Simulation summary

| Crystal | Symmetry | Method | Bulk elastic modulus [GPa] |
|---|---|---|---|
| MgAlGaHfO₆ | R3, rhombohedral | MACE-MPA-0 (machine-learned potential) | 164 |
| In₂CrO₆ | I4̄2m, tetragonal | r2SCAN meta-GGA | 154 |
| Sc2GeN | P63/mmc | MACE-MPA-0 (machine-learned potential) | 116 |
| Ti₂S | P6₃/mmc, hexagonal | r2SCAN meta-GGA | 133 |
| Ga2Al2P3Sb | R3m | r2SCAN meta-GGA | 76 |
| Sr₃ZnO₄ | Pm3̄m, cubic | MACE-MPA-0 (machine-learned potential) | 92 |
| WCu₃Ni₄ | I4/mmm, tetragonal | MACE-MPA-0 (machine-learned potential) | 173 |
| Mg2Pt9Ru | P4/mmm | HSE06 hybrid DFT | 232 |